compound	case	functional	remark	result
surface reaction CH$_{2}$N_ads → HCN_ads + H_ads on single-crystal Ru(10-15)	-	optB88-vdW//rev-vdW-DF2	not checked against measurements	ΔE$_{rxn}$ (species adsorbed separately) -0.46 eV
bare Mo(110) slab	reaction MoO2Cl2 → MoO2Cl* + Cl*, 1.12 nm² cell	rev-vdW-DF2//r2SCAN+rVV10	not checked against measurements; other bonds change too	ΔE$_{r}$ for forming the adsorbed products from the non-interacting reactants, with the surface annealed -5.35 eV
SiClI(ads) → SiCl(ads) + I(ads) on Si-terminated CoSi$_{2}$(111)	-	optB88-vdW//rev-vdW-DF2	not checked against measurements	ΔE$_{rxn}$ (species adsorbed separately) -0.20 eV
loss of SiCl$_{3}$ from adsorbed cyclo[C(CH$_{2}$CH$_{3}$)(SiCl$_{3}$)CHCHCHCH] to give EtCp(ads) and SiCl$_{3}$(ads) on CsCl-type RuSi(110) with a terminating layer of Ru and Si	-	optB88-vdW//rev-vdW-DF2	not checked against measurements	ΔE$_{rxn}$ (species adsorbed separately) -1.41 eV
the reaction CH2N* → CH2* + N* on Si-terminated tetragonal MoSi2(112)	-	optB88-vdW//rev-vdW-DF2	not checked against measurements; the surface itself rearranges	ΔE$_{rxn}$ (species adsorbed separately) -0.53 eV
bare W(110) slab	reaction HfCl4 → HfCl3* + Cl* at a full inhibitor layer of diethyl disulfide (bound by Et2S2 → 2 C2H5S*; 2.7 per nm²), 1.48 nm² cell	optB88-vdW//r2SCAN+rVV10	not checked against measurements; the inhibitors move aside, over an unknown barrier	final-state energy with products adsorbed, relative to reactants at infinite separation -0.44 eV
the reaction cyclo[C(CCH)CCHCHCH]* → cyclo[C(CC)CCHCHCH]* + H* on Al/Ir-terminated IrAl(110)	-	RPBE//rev-vdW-DF2	not checked against measurements	ΔE$_{rxn}$ (species adsorbed separately) 0.51 eV
conversion of adsorbed NbI$_{5}$ and adsorbed SiH$_{3}$ into adsorbed NbI$_{4}$ and adsorbed SiH$_{3}$I on Si-terminated NbSi$_{2}$(10-12)	-	RPBE//rev-vdW-DF2	this method puts whole depositions too far uphill; the surface itself rearranges	ΔE$_{rxn}$ (species adsorbed separately) -0.04 eV
amorphous HfO$_{2}$ with 6.7 OH/nm²	reaction O-[C3H9Si]* + Hf(NMe2)4 → O-Hf(NMe2)3* + [C3H9Si]NMe2 (Hf(NMe2)4 = tetrakis(dimethylamido)hafnium) at a full inhibitor layer of hexamethyldisilazane (bound by SiMe3(NHSiMe3) + H* → SiC3H9* + SiC3H11N; 2.5 per nm²), less one molecule per cell,, 1.19 nm² cell	ωB97M-V//r2SCAN+rVV10	not checked against measurements; one patch of a glass that a learned potential made; other bonds change too	final-state energy with products adsorbed, relative to reactants at infinite separation -1.84 eV; overall reaction energy, separated reactants to separated products -0.66 eV
amorphous InGaZnO4	reaction Ga-O + HF → Ga-F + H-O of one molecule with one Ga-O bond, at one 1.92 Å bond picked as typical, with the attacked Ga bonded to 5 O, and the leaving O to 1 Ga, 2 Zn and 1 In at angles of 102°, 105° and 109° to the bond	r2SCAN on r2SCAN+rVV10 geometries	the same calculation in r2SCAN+rVV10 missed its lab check on reaction energies; a learned potential made the glass; other bonds change too; the search is unsure in glasses with a metal; the molecule falls apart with no barrier; the attacked bond doesn't fully break; includes a lasting rearrangement of the glass	reaction energy ΔE referenced to the isolated molecule and the bare glass, negative if favorable -0.59 eV
amorphous Si3N4 with 4.3 NH2 and 4.3 NH per nm²	reaction [C2H3O2]* + MoF6 → F* + [C2H3O2]MoF5 at a full inhibitor layer of acetic acid (bound by AcOH + NH2* → C2H3O2* + NH3; 4.3 per nm²), 1.16 nm² cell	rev-vdW-DF2//r2SCAN+rVV10	not checked against measurements; its edge-sharing tetrahedra may be unusually reactive; one patch of a glass that a learned potential made; the slab has a lower form	final-state energy with products adsorbed, relative to reactants at infinite separation -0.65 eV; overall reaction energy, separated reactants to separated products -0.12 eV
methylated amorphous SiO$_{2}$ with 2.8 Si-CH$_{3}$/nm² and 1.4 OH/nm² (model of SiOCH)	reaction O-H* + RuCpEt(CO)2 → O-Ru(C5H5)(CO)2* + C2H6 (RuCpEt(CO)2 = dicarbonyl(cyclopentadienyl)(ethyl)ruthenium), 1.45 nm² cell	HSE06-D3(BJ)//r2SCAN+rVV10	not checked against measurements; one patch of a glass that a learned potential made; the slab may have a lower form	final-state energy with products adsorbed, relative to reactants at infinite separation -0.95 eV; overall reaction energy, separated reactants to separated products -0.57 eV; E$_{des}$ of the gaseous product 0.38 eV